HISS run on Ca8Rh [Fm-3m, #225] finished: longitudinal wave velocity of the polycrystalline aggregate = 3.933 km/s, polycrystalline transverse sound velocity = 2.139 km/s, θD from the mean sound velocity = 206.8 K
r²SCAN run on C5Si3VW [P3m1, #156] finished: density of states within about 0.2 eV of the Fermi energy = 0.283 states/eV per atom
MS0 run on Co2Hf2InIr2Zn [P-4m2, #115] finished: volume per atom = 15.3 A^3/atom
PET-OMAD-S+D3(BJ) (machine-learned potential) run on As2CdRb4 [R-3m, #166], lattice parameters set to K4CdAs2 values finished: bulk modulus B = 26 GPa
GGA-PBEsol run on CoGaNi2O6 [R3, #146], (0001) in-plane biaxial strain of +3% finished: largest single-site spin moment (m_max) = 1.106 μ_B, strain-induced change in total energy = 18.52 meV per atom, mean in-plane stress σ∥ (positive = tensile) = 11.07 GPa
GGA-PBEsol run on Cu2HgS2SeSiTe [Cm, #8], under uniaxial strain of +2% in the [001] direction (remark: doubtful: the gap is so narrow that the bands may be inverted) finished: harmonic average of the effective mass of holes over crystal directions = 0.649 m_e
r²SCAN run on Al2Te3 [I41md, #109] finished: volume per atom = 35.9 A^3/atom
GGA-PBEsol run on SbGaO2Se [P4mm], +1.5% biaxial strain in the (001) plane finished: photon energy at which the absorption coefficient reaches 10 μm⁻¹ = 2.220 eV, R(589 nm) = 34.62 %, index of refraction at 589 nm = 3.822, optical extinction coefficient at a wavelength of 589 nm = 0.366, index of refraction at 193 nm = 1.512, optical extinction coefficient at a wavelength of 193 nm = 1.964
r²SCAN run on Ge5Se5SnTe [P3m1, #156] finished: volume per atom = 25.1 A^3/atom
mBJ run on OScSi [R-3m, #166], lattice parameters set to YSiO values finished: harmonic average of the effective mass of holes over crystal directions = 1.333 m_e, median optical transition energy = 3.250 eV
GGA-PBEsol run on Ta2SnO6 [C2/m], -2.4% biaxial strain in the (001) plane, other dimensions held finished: average electron effective mass = 0.87 m_e
HSE06 run on La2O2Zr [I4/mmm, #139] finished: volume per atom = 26.2 A^3/atom